WReO6, sheet | PBEsol (remark: doubtful) | work function: 5.85 eV
NbSnSe2Te2, sheet | LDA (remark: doubtful) | work function: 5.24 eV